First-principles data

BaCuZnSn2 [I-4m2] | DFT-r2SCAN | resistivity times mean free path along worst axis 21.5 ×10⁻¹⁶ Ω m²
CsPu₂Cl₆ [C2/m, monoclinic] | r²SCAN+rVV10 | magnetic moment 1.22 μB/atom
La₂Ni₂Ge₃ [Cmcm, orthorhombic] | DFT-r2SCAN | unscreened plasma energy of free electrons 2.05 eV | least unscreened plasma energy over polarisations 1.65 eV | lowest plasmon 14.79 eV | sunlight absorbed by an opaque piece 49 % | daylight through a 10 nm film 25 % | width of hyperbolic range 0.00 eV
C₁₂H₁₂N₂O₂S [P1̄, triclinic] | DFT-HSE06 | computed least direct gap 2.89 eV | computed band gap with spin-orbit coupling 2.74 eV
CuIn4 [P4/mmm] | DFT-r2SCAN | width of hyperbolic range 0.00 eV | mean interband ε2 from 800 to 2500 nm 50
CeYCl₅ [P2₁/m, monoclinic] | r²SCAN+U | electrons per atom (filled shells, Cl 3p) 5.4 | band centre from the valence band top (filled shells, Cl 3p) -5.25 eV
La₃Al₂Sn₃ [Cmcm, orthorhombic] | DFT-r2SCAN | field gradient Vzz (Al) 0.93 ×10²¹ V/m² | field gradient's asymmetry (Al) 0.30 | quadrupole coupling size (Al) 3.28 MHz | highest NQR line (Al) 0.967 MHz
RbUCl₅ [C2/c, monoclinic] | DFT-HSE06 | computed band gap 3.38 eV
HgNp₂Cl₆ [C2/m, monoclinic] | r²SCAN+rVV10 | electrons per atom (filled shells, Hg 5d) 10 | band centre from the valence band top (filled shells, Hg 5d) -4.66 eV | electrons per atom (filled shells, Np 6d) 1.6 | electrons per atom (filled shells, Np 5f) 4.2 | band centre from the valence band top (filled shells, Np 5f) -0.17 eV | electrons per atom (filled shells, Cl 3p) 5.3
BaPdIn [P2₁3, cubic] | DFT-r2SCAN | quadrupole coupling size (Pd) 153 MHz | highest NQR line (Pd) 46.0 MHz | field gradient Vzz (In) 16.2 ×10²¹ V/m² | field gradient's asymmetry (In) 0.00 | quadrupole coupling size (In) 303 MHz | highest NQR line (In) 50.5 MHz
Sc₂TiZn₆ [P6/mmm, hexagonal] | DFT-r2SCAN | formation energy -0.34 eV/atom
Pd2Pt6In [C2/m] | DFT-r2SCAN | states at the Fermi level 1.16 per eV per atom
Ag₂PoSe₃ [C2/c, monoclinic] | r²SCAN+rVV10 | electrons per atom (filled shells, Ag 4d) 9.8 | band centre from the Fermi level (filled shells, Ag 4d) -3.85 eV | electrons per atom (filled shells, Po 6p) 3.2 | electrons per atom (filled shells, Se 4p) 4.6 | band centre from the Fermi level (filled shells, Se 4p) -3.25 eV
Ti₃Ir₂Pt [Cmmm, orthorhombic] | DFT-r2SCAN | elastic constant (C11) 321 GPa | elastic constant (C12) 200 GPa | elastic constant (C13) 173 GPa | elastic constant (C22) 319 GPa | elastic constant (C23) 175 GPa | elastic constant (C33) 361 GPa
NbAuGa [P2₁/m, monoclinic] | DFT-r2SCAN | elastic constant (C11) 199 GPa | elastic constant (C12) 130 GPa | elastic constant (C13) 100 GPa | elastic constant (C22) 233 GPa | elastic constant (C23) 128 GPa | elastic constant (C33) 207 GPa
Ca₂Zn₆Si₃ [P6̄2m, hexagonal] | DFT-r2SCAN (remark: metallic, and in good metals electrons carry most of the heat) | bulk over shear modulus 1.49 | longitudinal sound speed 5.44 km/s | transverse sound speed 3.24 km/s | mean sound speed 3.58 km/s | Debye temperature 407 K | minimum lattice thermal conductivity 0.97 W/(m K)